First-principles data

Crystal, Space group, Functional, Result, experiment
In2TaBr8, "P-1, #2", r2SCAN+rVV10 shifted to the HSE06 gap, static refractive index n(0) 2.67; optical dielectric constant 7.11; long-wavelength refractive-index anisotropy 1.328; birefringence at 589 nm 1.950; threshold energy for direct absorption of 1 per micrometer 1.20 eV; calculated absorption onset relative to the band gap 0.04 eV, -
nickelbischofite (NiCl2·6H2O), -, r2SCAN+U+rVV10 shifted to the HSE06 gap, static refractive index n(0) 1.59; optical dielectric constant 2.51; real refractive index (589 nm) 1.60; long-wavelength refractive-index anisotropy 0.074; birefringence at 589 nm 0.078; Abbe number (ν_d) 57, "refractive index 1.617 (nickelbischofite, at 589 nm, single value for biaxial crystal)"
K2FeF6, "C2/m, #12", r2SCAN+U shifted to the HSE06 gap, static refractive index n(0) 1.63; optical dielectric constant 2.64; real refractive index (589 nm) 1.75; long-wavelength refractive-index anisotropy 0.124; birefringence at 589 nm 0.278; threshold energy for direct absorption of 1 per micrometer 2.26 eV, -
PuOsH5, "Cmcm, #63", r2SCAN shifted to the HSE06 gap, static refractive index n(0) 2.73; optical dielectric constant 7.44; real refractive index (589 nm) 2.95; long-wavelength refractive-index anisotropy 0.186; birefringence at 589 nm 0.228; threshold energy for direct absorption of 1 per micrometer 2.36 eV, -
C14H20Se4, P21/c, r2SCAN+rVV10 shifted to the HSE06 gap, static refractive index n(0) 1.87; optical dielectric constant 3.50; real refractive index (589 nm) 1.92; long-wavelength refractive-index anisotropy 0.285; birefringence at 589 nm 0.331; Abbe number (ν_d) 22, -
NaSrLaH6, P3, r2SCAN shifted to the HSE06 gap, static refractive index n(0) 1.94; optical dielectric constant 3.78; real refractive index (589 nm) 2.02; long-wavelength refractive-index anisotropy 0.019; birefringence at 589 nm 0.013; Abbe number (ν_d) 19, -
CsCr5S8, C2/m, r2SCAN shifted to the HSE06 gap, static refractive index n(0) 2.84; optical dielectric constant 8.09; real refractive index (589 nm) 3.34; long-wavelength refractive-index anisotropy 0.153; birefringence at 589 nm 0.154; threshold energy for direct absorption of 1 per micrometer 2.23 eV, -
PbCrPuO6, "P-31c, #163", r2SCAN shifted to the HSE06 gap, static refractive index n(0) 2.69; optical dielectric constant 7.23; real refractive index (589 nm) 2.86; long-wavelength refractive-index anisotropy 0.380; birefringence at 589 nm 0.571; threshold energy for direct absorption of 1 per micrometer 1.79 eV, -
C6H8BaN6O8, "P-1, #2", r2SCAN+rVV10 shifted to the HSE06 gap, static refractive index n(0) 1.71; optical dielectric constant 2.93; real refractive index (589 nm) 1.74; long-wavelength refractive-index anisotropy 0.368; birefringence at 589 nm 0.396; Abbe number (ν_d) 41, -
CdBeTe2, "Pna2_1, #33", r2SCAN shifted to the HSE06 gap with spin–orbit coupling, static refractive index n(0) 2.66; optical dielectric constant 7.08; real refractive index (589 nm) 2.89; long-wavelength refractive-index anisotropy 0.054; birefringence at 589 nm 0.078; threshold energy for direct absorption of 1 per micrometer 2.67 eV, -
CsSiF5, "Imm2, #44", r2SCAN shifted to the HSE06 gap, static refractive index n(0) 1.32; optical dielectric constant 1.74; real refractive index (589 nm) 1.32; long-wavelength refractive-index anisotropy 0.009; birefringence at 589 nm 0.009; Abbe number (ν_d) 110, -
LaP2, "Cc, #9", r2SCAN shifted to the HSE06 gap, static refractive index n(0) 3.61; optical dielectric constant 13.0; real refractive index (589 nm) 4.55; long-wavelength refractive-index anisotropy 0.075; birefringence at 589 nm 0.322; threshold energy for direct absorption of 1 per micrometer 1.41 eV, -
Tl4YNp3Se8, R-3m, r2SCAN+rVV10 shifted to the HSE06 gap, static refractive index n(0) 2.79; optical dielectric constant 7.81; real refractive index (589 nm) 3.57; long-wavelength refractive-index anisotropy 0.152; birefringence at 589 nm 0.902; threshold energy for direct absorption of 1 per micrometer 1.81 eV, -
C13H22SSi2, "P-1, #2", r2SCAN+rVV10 shifted to the HSE06 gap, static refractive index n(0) 1.77; optical dielectric constant 3.13; real refractive index (589 nm) 1.87; long-wavelength refractive-index anisotropy 0.457; birefringence at 589 nm 0.650; threshold energy for direct absorption of 1 per micrometer 2.95 eV, -
KSr2ScCl8, "P2/m, #10", r2SCAN+rVV10 shifted to the HSE06 gap, static refractive index n(0) 1.66; optical dielectric constant 2.76; real refractive index (589 nm) 1.69; long-wavelength refractive-index anisotropy 0.030; birefringence at 589 nm 0.032; Abbe number (ν_d) 38, -
NaPtF5, C2/c, r2SCAN shifted to the HSE06 gap, static refractive index n(0) 1.64; optical dielectric constant 2.69; real refractive index (589 nm) 1.68; long-wavelength refractive-index anisotropy 0.073; birefringence at 589 nm 0.117; threshold energy for direct absorption of 1 per micrometer 3.22 eV, -
SrAs2Se4, "P1, #1", r2SCAN+rVV10 shifted to the HSE06 gap, static refractive index n(0) 2.89; optical dielectric constant 8.36; real refractive index (589 nm) 3.51; long-wavelength refractive-index anisotropy 0.509; birefringence at 589 nm 0.867; threshold energy for direct absorption of 1 per micrometer 1.70 eV, -
P2TeS8, C2/m, r2SCAN+rVV10 shifted to the HSE06 gap, static refractive index n(0) 2.81; optical dielectric constant 7.87; real refractive index (589 nm) 3.75; long-wavelength refractive-index anisotropy 0.943; birefringence at 589 nm 2.578; threshold energy for direct absorption of 1 per micrometer 2.13 eV, -
Tl3NbO4, "Imm2, #44", r2SCAN shifted to the HSE06 gap, static refractive index n(0) 2.19; optical dielectric constant 4.79; real refractive index (589 nm) 2.29; long-wavelength refractive-index anisotropy 0.025; birefringence at 589 nm 0.037; Abbe number (ν_d) 16, -
Y2ZnTiO6, "P2_1/c, #14", r2SCAN shifted to the HSE06 gap, static refractive index n(0) 2.10; optical dielectric constant 4.40; real refractive index (589 nm) 2.14; long-wavelength refractive-index anisotropy 0.048; birefringence at 589 nm 0.053; Abbe number (ν_d) 32, -
Yb(H2SO4)2(HSO4)2, "P-1, #2", r2SCAN+rVV10 shifted to the HSE06 gap, static refractive index n(0) 1.53; optical dielectric constant 2.35; real refractive index (589 nm) 1.55; long-wavelength refractive-index anisotropy 0.065; birefringence at 589 nm 0.069; Abbe number (ν_d) 56, -
LiTcF6, "Fm-3m, #225", r2SCAN shifted to the HSE06 gap, static refractive index n(0) 1.67; optical dielectric constant 2.80; real refractive index (589 nm) 2.07; threshold energy for direct absorption of 1 per micrometer 2.03 eV; calculated absorption onset relative to the band gap 0.28 eV; threshold energy for direct absorption of 10 per micrometer 2.03 eV, -
CaCo2O4, "Cmcm, #63", r2SCAN+U shifted to the HSE06 gap, static refractive index n(0) 2.41; optical dielectric constant 5.80; real refractive index (589 nm) 2.62; long-wavelength refractive-index anisotropy 0.278; birefringence at 589 nm 0.392; Abbe number (ν_d) 6.8, -
TlF4, "C2/m, #12", r2SCAN+rVV10 shifted to the HSE06 gap, static refractive index n(0) 1.58; optical dielectric constant 2.51; real refractive index (589 nm) 1.61; long-wavelength refractive-index anisotropy 0.139; birefringence at 589 nm 0.145; Abbe number (ν_d) 35, -